DFT results

Nd3Os4Ge13 (Pm-3n, No. 223) / DFT-r2SCAN / incompressibility: 124 GPa
BiPtSe (P213, No. 198) / DFT-r2SCAN / incompressibility: 101 GPa
Cu11Ga (Cmmm, No. 65) / DFT-r2SCAN / incompressibility: 158 GPa
LiSrRhF6 (P312, No. 149) / DFT-r2SCAN / incompressibility: 62 GPa
CuScSe2 (P3m1) / DFT-r2SCAN / incompressibility: 76 GPa
CaScPt (P4/nmm, No. 129) / DFT-r2SCAN / incompressibility: 59 GPa
Hg2Cd (I4/mmm, No. 139) / DFT-r2SCAN / incompressibility: 40 GPa
Ca3PdSn3Ge2 (P-62m) / DFT-r2SCAN / incompressibility: 60 GPa
CaVSi2O7 (C2) / r2SCAN+U / incompressibility: 160 GPa
Zr3CoAl3Sn2 (P-62m, No. 189) / DFT-r2SCAN / incompressibility: 111 GPa
Pt7Sn (Fm-3m, No. 225) / DFT-r2SCAN / incompressibility: 244 GPa
La4Ni2Al5 (P2/m, No. 10) / DFT-r2SCAN / incompressibility: 58 GPa